Simulation summary

compound & space group & system & theory & remark & result \\
\hline
bare TiN(100) & - & ordered monolayer of the amine C4H11N (R-NH2 → RNH2*, R = butyl), 3.2 molecules per nm², 2 per cell & optB88-vdW on rev-vdW-DF2 geometries & not checked against measurements; noisy by about 0.05 eV & work function Φ of the uncoated substrate 3.19 eV \\
(001)-oriented silicon with a chemisorbed hydrogen adlayer (2×1 reconstruction) & - & reaction GeH3SiH3(g) + H* → SiH3* + GeH4(g) (exchange with a surface group; the molecule's Si atom gives one of its own H atoms to the leaving group, and takes the surface's) at a surface Ge atom next to Si, slab area 2.36 nm² per cell & RPBE//r2SCAN+rVV10 & not checked against measurements & energy barrier relative to the adsorbed reactants 1.61 eV; saddle-point energy relative to the reactant asymptote 1.99 eV; transition-state energy relative to the adsorbed products 1.93 eV; maximum rise in energy from any state to a later one on the full reaction and desorption profile 1.99 eV \\
bare Cu(111) surface & - & O atom (bonded to C and Si, and to Cu of the surface; one of 2 alike) of intact adsorbed Si(OMe)4, surface concentration Γ = 1.14 nm⁻² & PBEsol ΔSCF on r2SCAN+rVV10 geometries & its lab check passed, but had no case like this & O 1s BE (vs. E$_F$, one-point calibration to experiment) 532.92 eV \\
cubic Au & Fm$\bar{3}$m & free-standing (111) slab, 1.19 nm thick,, 5 atomic planes, ordered array of 6.8 F adatoms per nm² on the upper surface, at 300 K, current flow in the [10$\bar{1}$] direction & PBEsol on rescaled r2SCAN geometries & not checked against measurements & Sharvin conductance per unit width 9.61 G₀/nm; specific ballistic conductance G$_b$/A 0.632 ×10¹⁵ S/m²; ballistic conductance per unit area relative to bulk 0.688; electrical conductivity normalized to the bulk value for the same constant relaxation time 0.530; fraction of the adsorbate-free film's ballistic conductance along the same lattice direction 0.674 \\
bare (10$\bar{1}$0) β-Si$_3$N$_4$ & - & surface N atom (bonded to 3 Si, and to Al of the adsorbate; level with the adsorbate-free surface's top heavy atom) beside reacted AlCl3 (split into AlCl (on N) and 2 × Cl (on Si)), surface concentration Γ = 0.76 nm⁻² & r2SCAN on r2SCAN+rVV10 geometries & other products may be lower & Bader effective charge of nitrogen in the ground state -2.33 e; net Bader charge of the core-ionized nitrogen atom, core-hole charge included -1.75 e \\
a-In–Ga–Zn–O with cation ratio In:Ga:Zn = 3:1:2 & - & O atom (neighbours Zn at 1.93 Å (which has 4 O), Zn at 2.11 Å (4 O), In at 2.18 Å (5 O), In at 2.33 Å (5 O); 2.49 Å from the defect) at an O vacancy (charge +2; the missing O was bonded to 1 In and 3 Zn; nearest metals Zn at 2.2 Å, In at 2.3 Å, Zn at 2.5 Å, Zn at 2.5 Å and Zn at 3.4 Å) & r2SCAN with a full core hole & such values missed their lab check; a learned potential made the glass & O K-edge XAS onset shift vs. the same atom in the defect-free structure 0.29 eV; shift in the center of gravity of the O K-edge absorption relative to the same atom without the defect 0.08 eV \\
orthorhombic TiSi$_2$ & Cmcm & Cl bound to the Si vacancy, lowest-energy V_Si site, Cl coordination: 4 Ti + 8 Si, incl. E$_f$(V_Si), μ_Cl from HCl with H$_2$ released, μ_Si from pure Si & RPBE on rescaled r2SCAN geometries & not checked against measurements & heat of solution without zero-point correction 3.40 eV; E$_{sol}$ incl. r2SCAN ZPE 3.39 eV \\
indium zinc oxide (amorphous, 1 In per 5 Zn) & - & nearest metal to an H on metal at an O vacancy holding one H (charge -1; with two electrons trapped on metals) & r2SCAN ΔSCF & not checked against measurements; a learned potential made the glass; without the cell's charged background, about 0.2 eV higher per unit of positive charge; most sites may ionize in a larger cell; some sites include a lasting rearrangement of the glass; most sites are probably less stable than at charge +1 & average Zn 2p binding energy shift for 16 sites occupied by Zn, with respect to the Zn average in the defect-free film 0.19 eV; lowest shift in Zn 2p core-electron binding energy (ΔCEBE) among 16 zinc sites, measured from the zinc mean in the defect-free film -0.29 eV; Zn 2p core-level shift (CLS) from the mean Zn 2p BE of the defect-free film, maximum across the 16 sites that are Zn 0.65 eV \\
alpha-As$_2$Te$_3$ & - & Ni$_{As}$ defect, 4i lattice site bonded to 6 Te, mean bond length 2.88 Å, formation energies referenced to the elements in their standard phases & HSE & a hybrid suits this metal reservoir poorly; not checked against measurements & defect formation energy at mid-gap -0.71 eV; defect charge state q (E$_F$ at midgap) -1 e; defect formation energy at the valence band maximum (q = +1) -0.49 eV; defect formation energy at the valence band maximum (q = 0) -0.46 eV; defect formation energy at the valence band maximum (q = -1) -0.34 eV \\
SiH$_4$* + Br* -> SiH$_3$* + HBr* on Mo/Si-terminated tetragonal MoSi$_2$ (110) & - & - & rev-vdW-DF2 & not checked against measurements & reaction energy at infinite separation of the adsorbed species 1.27 eV \\
zinc-blende ZnS(110) with 1 ML of H$_2$S (one per surface Zn), one-third dissociated into SH and H & - & band of the bend of SH bonded to Hf and Zn (the 2nd highest in wavenumber of 4 such; one mode per cell) at the reacting site after the step S-H* + HfCl4 → S-HfCl3* + HCl, supercell cross-section 1.2 nm² & r2SCAN+rVV10 & not checked against measurements; the product may have lower forms & integrated IR absorption intensity per cell, polarised along the surface normal 1.9 km/mol \\
indium gallium oxide (amorphous, 1 In per 5 Ga) & - & O atom (bonded to 3 Ga at 1.84 to 1.86 Å), defect-free, melt-quenched sample 8 & LAK on r2SCAN geometries & such values missed their lab check; a learned potential made the glass & ¹⁷O quadrupole coupling constant (C_Q) 5.49 MHz \\